Task: estimate the DFT (r2SCAN) result for europium-151 Mössbauer spectra of EuSi6 in No. 63.
Answer: isomer shift against EuF3 (Eu) -11.0 mm/s, quadrupole coupling (Eu) 6.66 mm/s, field gradient Vzz (Eu) 5.30 ×10²¹ V/m² and field gradient's asymmetry (Eu) 0.27

Q: What does r2SCAN+rVV10 give for the 151Eu Mössbauer spectrum of K2EuMgSb2 in Pmc21?
A: The isomer shift against EuF3 (Eu) is -11.4 mm/s, the quadrupole coupling (Eu) is 6.71 mm/s, the field gradient Vzz (Eu) is 5.34 ×10²¹ V/m² and the field gradient's asymmetry (Eu) is 0.12.

Q: What does DFT (r2SCAN) give for the 151Eu Mössbauer spectrum of KNaEuTaO5 in P4/nmm?
A: The isomer shift against EuF3 (Eu) is 0.3 mm/s.

Q: What does DFT (r2SCAN) give for europium-151 Mössbauer spectra of perovskite EuPdH3?
A: The isomer shift against EuF3 (Eu) is -11.4 mm/s and the quadrupole coupling (Eu) is 0.00 mm/s.

Q: What does DFT (r2SCAN) give for europium-151 Mössbauer spectra of CsEuW2O8 in No. 15?
A: The isomer shift against EuF3 (Eu) is 1.0 mm/s.

Task: estimate the DFT (r2SCAN) result for the 151Eu Mössbauer spectrum of Eu2MgH6 in P-3m1.
Answer: isomer shift against EuF3 (Eu) -11.7 mm/s, quadrupole coupling (Eu) -12.44 mm/s, field gradient Vzz (Eu) -9.90 ×10²¹ V/m² and field gradient's asymmetry (Eu) 0.00

Task: estimate the r2SCAN+rVV10 result for the 151Eu Mössbauer spectrum of C24H28EuLiN8S4 in C2.
Answer: isomer shift against EuF3 (Eu) -1.9 mm/s

Task: estimate the DFT (r2SCAN) result for the 151Eu Mössbauer spectrum of EuTaO4 in P2/c.
Answer: isomer shift against EuF3 (Eu) 1.7 mm/s

Task: estimate the DFT (r2SCAN) result for europium-151 Mössbauer spectra of BaEu2PdO5 in No. 127.
Answer: isomer shift against EuF3 (Eu) 0.1 mm/s

Task: estimate the r2SCAN+rVV10 result for europium-151 Mössbauer spectra of Fr2EuH4 in No. 139.
Answer: isomer shift against EuF3 (Eu) -10.3 mm/s, quadrupole coupling (Eu) -1.87 mm/s, field gradient Vzz (Eu) -1.49 ×10²¹ V/m² and field gradient's asymmetry (Eu) 0.00

Task: estimate the DFT (r2SCAN) result for the 151Eu Mössbauer spectrum of EuY3 in Imm2.
Answer: isomer shift against EuF3 (Eu) -3.6 mm/s, quadrupole coupling (Eu) 5.19 mm/s, field gradient Vzz (Eu) 4.13 ×10²¹ V/m² and field gradient's asymmetry (Eu) 0.96

Q: What does DFT (r2SCAN) give for the 151Eu Mössbauer spectrum of EuMo6S8 in P-1?
A: The isomer shift against EuF3 (Eu) is -9.7 mm/s, the quadrupole coupling (Eu) is -18.94 mm/s, the field gradient Vzz (Eu) is -15.1 ×10²¹ V/m² and the field gradient's asymmetry (Eu) is 0.03.